Compound; Symmetry; Functional; Elastic Debye temperature [K]
Mg₂ScAl₃O₈; Cm; PBEsol; 617.9